First-principles data

Formula & Symmetry & Case & Functional & Remark & Result \\
\hline
lone Cr atom on free-standing graphene with a divacancy edge-decorated by one H per rim atom (4 rim atoms) & - & adatom binding site, substrate supercell of 74 atoms & r2SCAN+rVV10 & - & Φ (atom side) 4.03 eV \\
pseudomorphically strained Pd thin film on an adsorbate-free W-terminated WC(0001) substrate & - & coverage of 1 monolayer & r2SCAN+rVV10 & - & workfunction 4.15 eV; nearest-neighbour distance between first-layer atoms and substrate W atoms 2.67 angstrom; Bader partial charge per atom in the first layer -0.41 e; magnitude of the Hirshfeld spin population N↑ − N↓ per atom in the top layer 0.12 μB; top-layer εd relative to EF -2.68 eV \\
Al3Ti & I4/mmm, No. 139 & freestanding 1.14 nm (112) film, D022 structure, 5 atomic layers & PBEsol on rescaled r2SCAN geometries & this method missed its lab check on elements' work functions & WF 4.19 eV \\
WSi2 & I4/mmm, No. 139 & freestanding 0.45 nm (110) film, thickness of 2 atomic planes & PBEsol on rescaled r2SCAN geometries & this method missed its lab check on elements' work functions & WF 4.45 eV \\
pristine Ru(0001) & - & inhibitor layer of CF3C2H4SH (bound by CF3C2H4SH → C3H4SF3* + ½ H2), A = 1.57 nm², θ = 0.6 molecules nm⁻² & r2SCAN+rVV10 & - & work function (WF) 5.08 eV \\
OH overlayer on the Si-terminated (011) face of IrSi (b < a < c axis setting) & - & surface cell area 1.57 nm² & rev-vdW-DF2 & the surface itself rearranges; lies above a mixture of thinner and denser layers in rev-vdW-DF2; the thin slab's top layer has slid & work function Φ at 15.3 nm⁻² 4.84 eV; average QTAIM (Bader) charge per adsorbate at 15.3 nm⁻² -0.74 e \\
PhEt-covered molybdenum (321) surface & - & 1.67 nm² cell, PhEt: ethylbenzene & rev-vdW-DF2 & - & work function Φ at 0.6 nm⁻² 4.01 eV; average QTAIM (Bader) charge per adsorbate at 0.6 nm⁻² -1.05 e; work function Φ at 1.2 nm⁻² 3.60 eV; average QTAIM (Bader) charge per adsorbate at 1.2 nm⁻² -1.13 e; work function Φ at 1.8 nm⁻² 3.42 eV; average QTAIM (Bader) charge per adsorbate at 1.8 nm⁻² -1.16 e \\
Au on Ta(100) in pseudomorphic registry & - & coverage of 1 monolayer & r2SCAN+rVV10 & - & workfunction 4.98 eV; nearest-neighbour distance between first-layer atoms and substrate Ta atoms 2.81 angstrom; Bader partial charge per atom in the first layer -0.76 e; magnitude of the Hirshfeld spin population N↑ − N↓ per atom in the top layer 0.00 μB; top-layer εd relative to EF -4.44 eV \\